{"formula": "cubic magnesium zinc silicide MgZnSi", "sg": "F-43m", "xc": "HSE06", "remark": "doubtful", "mixing enthalpy with respect to Fm-3m Mg2Si and Fm-3m Zn2Si [meV per atom]": -10.37}